compound	space group	system	functional	result	experiment
(100) α-cristobalite SiO$_{2}$ surface	P4$_{1}$2$_{1}$2	7.6 Å film	HSE06@PBE	calculated band gap E$_{g}$ 7.57 eV	bulk SiO2 (phase not stated): band gap = 9.0 eV (indirect)
NbWSi$_{4}$	P$\bar{1}$	-	PET-MAD-S 1.6 (machine-learned potential)	Hill shear modulus 159.0 GPa; Hill Young's modulus E$_{H}$ 366.2 GPa; Poisson's ratio ν$_{H}$ in the Hill approximation 0.152; speed of sound (longitudinal, polycrystalline) 7.069 km/s; polycrystalline transverse sound velocity 4.529 km/s; Debye temperature from elastic constants 616.1 K	-